{"formula": "cubic indium(III) phosphide", "sg": "F4̄3m, cubic", "case": "Pb_In center, charge state +1", "xc": "HSE06", "shortest Pb–P distance around Pb (×4) [Å]": 2.61, "longitudinal force constant Φ_L(Pb–P) for the 4 P atoms nearest to Pb [eV/Å²]": 5.7}